{"compound": "HfO2 on Si(110) with an interfacial SiO2 layer", "system": "O atom (bonded to 2 Si at 1.61 to 1.63 Å with an angle of 134°; 0.4 Å into the amorphous HfO2 from the SiO2/HfO2 interface nearest the channel's upper face) in a stack", "method": "PBEsol ΔSCF on HSE06 geometries", "remark": "atoms' shifts narrowly missed their lab check; one small model of the interface; includes this model's interface dipole", "O 1s binding energy minus its mean inside the amorphous SiO2 on the top side of the channel [eV]": 0.44, "initial-state O 1s CLS vs. the mean line inside a-SiO2 on the upper channel face [eV]": 0.45, "screening contribution to the O 1s binding-energy shift, referenced to the average inside the amorphous SiO2 on top of the channel [eV]": -0.01}
{"compound": "amorphous In-Zn oxide (In:Zn = 1:5)", "system": "O atom (neighbours Zn at 1.95 Å (which has 4 O), Zn at 2.04 Å (5 O), Zn at 2.05 Å (4 O), Zn at 2.11 Å (4 O); 1.92 Å from the defect) at an O vacancy (charge +2; the missing O was bonded to 4 Zn; nearest metals Zn at 1.9 Å, Zn at 2.0 Å, Zn at 2.1 Å, Zn at 2.5 Å and Zn at 2.9 Å)", "method": "LAK ΔSCF on r2SCAN geometries", "remark": "not checked against measurements; a learned potential made the glass; without the cell's charged background, about 0.2 eV higher per unit of positive charge", "O 1s core-level binding energy shift relative to the O average in the defect-free film [eV]": 0.72}
{"compound": "amorphous SiO2 with 4.1 Si-CH3 per nm²", "system": "O atom (in O4Ru; bonded to Ru; one of 2 alike) of reacted RuO4 (turned into CH3O4Ru (with CH3 from the slab, on Si)), coverage 0.69 per nm²", "method": "PBEsol ΔSCF on r2SCAN+rVV10 geometries", "remark": "not checked against measurements; one small patch, and a learned potential made the glass; other products may be lower; less sure, as electrons probably drifted into a level that the hole pulls down", "ΔEB(O 1s) relative to Ru-bonded O in RuO4 gas [eV]": -2.37}
{"compound": "Si(100)-(2×1) with the dangling bond of every dimer atom saturated by one Cl", "system": "O atom (in C4H8O; bonded to C, and to Si of the surface) of reacted butanal (inserted into a surface Si-Si bond), coverage = 0.85/nm2", "method": "PBEsol ΔSCF on r2SCAN+rVV10 geometries", "remark": "not checked against measurements; other products may be lower", "core-level O 1s binding-energy shift (relative to O bonded to C in gaseous butanal) [eV]": -1.10}